DFT results

* bare (110) face of tungsten, reaction MoCp2H2 → MoH(C5H5)2* + H* (MoCp2H2 = bis(cyclopentadienyl)dihydridomolybdenum) at a full inhibitor layer of bis(dimethylamino)dimethylsilane (bound by SiMe2(NMe2)2 → SiC4H12N* + C2H6N*; 1.3 per nm²), cell footprint 1.48 nm²: r²SCAN+rVV10 (remark: the inhibitors move aside, over an unknown barrier) reacting Mo-H distance at the transition state 2.21 Å, reacting H-W distance at the transition state 1.82 Å